Simulation summary

| formula | symmetry | theory | remark | enthalpy of mixing ΔH$_{mix}$ with respect to pure Fm$\bar{3}$m iridium and Fm$\bar{3}$m silver [meV atom⁻¹] |
|---|---|---|---|---|
| AgIr | P4/mmm | WC | doubtful: it includes the strain energy of another functional's geometry | 573.2 |